compound  system  functional  remark  reactive adsorption energy from the gas (negative if exothermic) [eV]
Al2Cl6 adsorbed on the α-cristobalite SiO2 (101) surface (4.9 single silanols nm⁻²)  coverage 0.61 per nm², reacted: split into 2 × AlCl3 (on O), 2 Al-Cl bonds opened  HSE06-D3//r2SCAN+rVV10  the same calculation in r2SCAN+rVV10 missed its lab check; other products may be lower  -2.05
trimethyl(pyrrolidino)silane adsorbed on bare θ-TaN(0001), ending in Ta  coverage 1.12 per nm², reacted: split into SiC6H14N (on Ta), CH2 (on Ta) and H (on Ta), 1 Si-C and 1 C-H bonds opened  r2SCAN+rVV10  this method missed its lab check; the surface is metastable, as it has a lower form; other products may be lower  -4.30
HCl on fluorinated wurtzite ZnO(0001) (5.6 bridging F/nm²)  coverage 0.92 per nm², reacted: split into Cl (on Zn) and H (on O), 1 Cl-H bond opened  RPBE-D3//r2SCAN+rVV10  not checked against measurements; the slab has an unscreened polarization field  -1.12
GeCl4(ads) on clean Ru(0001)  coverage 0.99 per nm², reacted: split into GeCl (on Ru) and 3 × Cl (on Ru), 3 Ge-Cl bonds opened  vdW-DF2  the same calculation in r2SCAN+rVV10 missed its lab check  -4.42
SiMeCl3 adsorbed on amorphous HfO2 with 6.7 OH per nm²  coverage 0.84 per nm², reacted: split into SiCH3Cl2 (on O) and Cl (on Hf), 1 Si-Cl bond opened  RPBE-D3//r2SCAN+rVV10  not checked against measurements; one small patch, and a learned potential made the glass; other products may be lower  -1.66
N2O/Si(111):H, with each top-layer Si bonded to a single H  coverage 0.87 per nm², reacted: split into N2 (unbound) and O (on Si), 1 N-O bond opened  ωB97M-V//r2SCAN+rVV10  not checked against measurements; other products may be lower  -4.39
Si2H6 adsorbed on the clean m-ZrO2(-111) surface  coverage 0.75 per nm², reacted: split into SiH3 (on O) and SiH3 (on Zr), 1 Si-Si bond opened  r2SCAN+rVV10  not checked against measurements; other products may be lower  -1.37
XeF2 on amorphous Si3N4 bearing NH2 and NH at 4.3 and 4.3 per nm², respectively  coverage 0.86 per nm², reacted: split into Xe (unbound) and 2 × F (on Si), 2 Xe-F bonds opened  r2SCAN+rVV10  not checked against measurements; one small patch, and a learned potential made the glass; the surface is metastable, as it has a lower form; other products may be lower  -5.25
SiMe3F adsorbed on bare α-Al2O3(0001)  coverage 0.73 per nm², reacted: split into SiC2H6F (on Al and O) and CH3 (on Al), 1 Si-C bond opened  r2SCAN+rVV10  not checked against measurements; other products may be lower  -1.64
HI(ads) on clean Rh(111)  coverage 1.01 per nm², reacted: split into I (on Rh) and H (on Rh), 1 I-H bond opened  r2SCAN+rVV10  this method missed its lab check; other products may be lower  -3.09
HfCp2Cl2 adsorbed on bare RuO2(110)  coverage 0.85 per nm², reacted: split into HfC10H10Cl (on O and Ru) and Cl (on Ru), 2 Hf-C and 1 Hf-Cl bonds opened  vdW-DF2  the same calculation in r2SCAN+rVV10 missed its lab check; other products may be lower  -2.17
HF adsorbed on bare hexagonal La2O3(0001)  coverage 0.83 per nm², reacted: split into F (on La) and H (on O), 1 F-H bond opened  r2SCAN+rVV10  not checked against measurements  -1.63
COS/NiAl(110), clean surface  coverage 1.08 per nm², reacted: split into CO (on Ni) and S (on Al and Ni), 1 S-C bond opened  vdW-DF2  the same calculation in r2SCAN+rVV10 missed its lab check; other products may be lower  -1.68
BrF3(ads) on clean Cu(111)  coverage 1.14 per nm², reacted: split into Br (on Cu) and 3 × F (on Cu), 3 Br-F bonds opened  vdW-DF2  the same calculation in r2SCAN+rVV10 missed its lab check  -7.11
XeF2(ads) on clean W(110)  coverage 0.88 per nm², reacted: split into Xe (on W) and 2 × F (on W), 2 Xe-F bonds opened  r2SCAN+rVV10  this method missed its lab check  -7.20
SiH2(NHtBu)2 adsorbed on Mo(110), with half a layer of O in threefold hollows (2×1)  coverage 0.55 per nm², reacted: split into SiC8H21N2 (on O) and H (on Mo), 1 Si-H bond opened  vdW-DF2  not checked against measurements; other products may be lower  -1.72